crystal & space group & case & theory & remark & formation energy [eV] \\
\hline
MgRh$_4$Zr$_3$ & R-3m, #166 & neutral Mg-on-Rh antisite (14-fold site), 32-atom cell, chemical potentials of the pure elements & optB86b-vdW & doubtful: it includes the strain energy of another functional's geometry & 1.64 \\
Ga$_3$In$_4$Sb$_7$ & I-4m2, #119 & neutral interstitial Ga, 28-atom cell, chemical potentials of the pure elements & GGA-PBEsol & - & 1.37 \\
CrInPd$_6$ & P4/mmm, #123 & neutral Pd-on-In antisite, 32-atom cell, chemical potentials of the pure elements & r²SCAN & - & 1.69 \\
C$_4$Ta$_3$Zr & I4/mmm, #139 & neutral Ta vacancy (site 1 of 2), 40-atom cell, chemical potentials of the pure elements & OFR2 & doubtful: it includes the strain energy of another functional's geometry & 4.57 \\
Cl$_2$F$_2$PdRb$_2$ & Pmm2, #25 & neutral F vacancy, 28-atom cell, chemical potentials of the pure elements & r²SCAN & - & 4.13 \\
Ba4SrGaAl5 & P-6m2 & neutral Ba vacancy (14-fold site), 33-atom cell, from the pure elements & GGA-PBEsol & - & 1.75 \\
Cs2ZrO3 & Cmcm & neutral O vacancy (6-fold site), 36-atom cell, from the pure elements & vdW-DF2 & doubtful: it includes the strain energy of another functional's geometry & 6.80 \\
Co$_9$MoTa$_2$ & P-3m1, #164 & neutral Ta vacancy, 36-atom cell, chemical potentials of the pure elements & AM05 & doubtful: it includes the strain energy of another functional's geometry & 4.71 \\
FeNi6Ga & P4/mmm & neutral Ga vacancy, 32-atom cell, from the pure elements & PET-OMat-S (machine-learned potential) & - & 2.77 \\
HgTl2SnI4 & C2/m & neutral I interstitial, 24-atom cell, from the pure elements & HSE06 & doubtful: it includes the strain energy of another functional's geometry & 0.46 \\
AsSSn$_4$Te$_2$ & P2/m, #10 & neutral Sn vacancy (next to 1 As, 2 S and 3 Te), 32-atom cell, chemical potentials of the pure elements & HSE06 & doubtful: it includes the strain energy of another functional's geometry & 0.54 \\
AlGaP$_2$ & Pmm2, #25 & neutral P-on-Al antisite (site 1 of 2), 48-atom cell, chemical potentials of the pure elements & LDA & doubtful: it includes the strain energy of another functional's geometry & 2.96 \\